Calculated properties

According to r²SCAN+rVV10, gadolinium aluminum garnet (Gd3Al5O12) (Ia-3d) has a shear elastic modulus of 110 GPa and an elastic modulus (E) of 276 GPa.

According to r2SCAN, La3Tl2 (P4/mbm) has a shear elastic modulus of 20 GPa and an elastic modulus (E) of 53 GPa.